## CdHg3Mg4S2Se6 (space group Cm), +2% uniaxial strain along [010]
GW (G0W0@r2SCAN) results
calculated energy gap: 1.04 eV

## Sn2H2Cl4 (space group P21/c, monoclinic)
DFT-LDA results
calculated energy gap: 3.09 eV

## Ni4SiGe3 (space group Pm, monoclinic), (010) biaxial strain, ε = +1.5%
revTPSS results
calculated energy gap: 0.00 eV

## La2Ni3ZnSb4 (space group P-4m2, tetragonal), under uniaxial strain of +0.5% in the [110] direction
HSE06 hybrid DFT results
calculated energy gap: 0.00 eV

## Ba2Ca2Zn2AsPBi2 (space group Cm, monoclinic), fixed Ba2Ca2Cd2AsPBi2 cell
HSE06 hybrid DFT results
calculated energy gap: 0.71 eV

## AgGaS2 (space group R-3m, rhombohedral)
HISS+SOC results
calculated energy gap: 1.15 eV
lab value: AgGaS2 (chalcopyrite, I-42d): band gap 2.55 eV

## Mo3S3SeTe2 (space group Cm)
HSE06+D3(BJ) results
calculated energy gap: 1.18 eV

## CuMnO2 (space group P-1), +2% uniaxial strain along [100], other dimensions held
PBEsol+DMFT results
calculated energy gap: 1.58 eV

## BiGaWO6 (space group P312, trigonal)
DD-r2SCANH results
calculated energy gap: 3.00 eV

## C8H10 (space group P21/c, monoclinic), at 3 GPa
DSH results
calculated energy gap: 6.41 eV

## In2PbZrO6 (space group R3, rhombohedral)
mBJ results
calculated energy gap: 3.79 eV

## ScAgV2O7 (space group C2, monoclinic)
LDA+U results
calculated energy gap: 2.20 eV